First-principles data

1. the Σ33 (118)[1-10] symmetric tilt grain boundary in fcc Cu: r²SCAN (remark: may include another fault beside the boundary; a lower structure may exist; may depend on the cell's size) shortest Cu-Cu distance 2.38 Å